DFT results

Task: estimate the optB86b-vdW result for a 6-layer stack of WSe2 in AbA BcB CaC AbA BcB AbA stacking (sites lettered from the bottom, anions in capitals) (remark: not checked against measurements; sensitive to the choice of valence shells).
Answer: interlayer binding energy (per interface) 24.85 meV/Å²

Q: What does LDA give for a bilayer of GaSe-type GaInS2 (S-Ga-In-S from the bottom) on ZrS2 sliding from AbC AbbA to AbC BccB stacking (site order bottom to top, uppercase = anion, coherently strained layers) (remark: not checked against measurements; the LDA lacks long-range dispersion)?
A: The interlayer binding energy (in AbC AbbA stacking) is 11.28 meV/Å².

Q: What does LDA give for monolayer CdCl2 on monolayer SnSe2 (parallel, AbC AbC → AbC BcA sliding) (site order bottom to top, uppercase = anion, coherently strained layers) (remark: not checked against measurements; the LDA lacks long-range dispersion)?
A: The interlayer binding energy (in AbC AbC stacking) is 8.06 meV/Å².

Task: estimate the optB86b-vdW result for a bilayer of GaSe-type In2SSe (Se-In-In-S from the bottom) on GaSe-type In2SSe (S-In-In-Se from the bottom) sliding from AbbA BaaB to AbbA CbbC stacking (sites lettered from the bottom, anions in capitals) (remark: not checked against measurements; sensitive to the choice of valence shells).
Answer: interlayer binding energy (in AbbA CbbC stacking) 19.05 meV/Å², sliding barrier (out of AbbA CbbC stacking) 18.70 meV per unit cell, sliding barrier per area (out of AbbA CbbC stacking) 1.388 meV/Å², sliding barrier (out of AbbA BaaB stacking) 15.83 meV per unit cell and peak interlayer shear stress (out of AbbA CbbC stacking) 312 MPa

Task: estimate the LDA result for a bilayer of WSiGeN4 (N-Si-N-W-N-Ge-N from the bottom) on WSi2N4 sliding from AbBcBbA BcCaCcB to AbBcBbA CaAbAaC stacking (site order bottom to top, uppercase = anion, coherently strained layers) (remark: not checked against measurements; the LDA lacks long-range dispersion).
Answer: interlayer binding energy (in AbBcBbA BcCaCcB stacking) 9.92 meV/Å²

Q: What does rev-vdW-DF2 give for a MoS2 multilayer of 5 layers stacked AbA CaC AcA BaB AbA (sites labeled bottom to top, uppercase for anions and lowercase for cations) (remark: not checked against measurements; this method probably binds layers somewhat too strongly)?
A: The interlayer binding energy (per interface) is 22.71 meV/Å².

Q: What does optB86b-vdW give for a 4-layer stack of H-MoTe2 in AbA CaC BcB CbC stacking (sites labeled bottom to top, uppercase for anions and lowercase for cations) (remark: not checked against measurements; sensitive to the choice of valence shells)?
A: The interlayer binding energy (per interface) is 25.30 meV/Å².

Q: What does rev-vdW-DF2 give for a bilayer of PtSSe (S-Pt-Se from the bottom) on GaS sliding from AbbA BcA to AbbA CaB stacking (sites lettered from the bottom, anions in capitals, strained to a common lattice) (remark: not checked against measurements; sensitive to the choice of valence shells)?
A: The interlayer binding energy (in AbbA BcA stacking) is 18.08 meV/Å², the sliding barrier (out of AbbA BcA stacking) is 21.41 meV per unit cell, the sliding barrier per area (out of AbbA BcA stacking) is 1.893 meV/Å², the sliding barrier (out of AbbA CaB stacking) is 16.79 meV per unit cell and the peak interlayer shear stress (out of AbbA BcA stacking) is 453 MPa.